RuCu (R-3m), (10-10) surface, 5.3 Å film / DFT-PBEsol / near-Fermi-level density of states (DOS, window half-width ≈ 0.2 eV): 1.513 states/eV per atom
Ba2CuO3(001) surface (Immm, #71), 19.4 Å thick / PBE+D3(BJ) (remark: doubtful) / near-Fermi-level density of states (DOS, window half-width ≈ 0.2 eV): 0.112 states/eV per atom
o-ZrRuP(010) surface, 7.7 Å thick / DFT-PBEsol / near-Fermi-level density of states (DOS, window half-width ≈ 0.2 eV): 0.714 states/eV per atom
Al3Co (Pm-3m, #221) / DFT-PBE / near-Fermi-level density of states (DOS, window half-width ≈ 0.2 eV): 0.356 states/eV per atom / average band velocity magnitude at EF: 5.573 10⁵ m/s